Computed values

compound	space group	functional	volume per atom [Å3/atom]
Mn2La3Sb3O14	R-3m, #166	HSE	13.3